Computed values

low-density amorphous InGaZnO₄ (5.24 g/cm³), Zn atom (bonded to 4 O at 1.89 to 2.10 Å), pristine structure from quench run 7 by HSE06 on r²SCAN geometries (remark: such values missed their lab check; a learned potential made the glass) -> QCC C_Q for Zn-67 26.1 MHz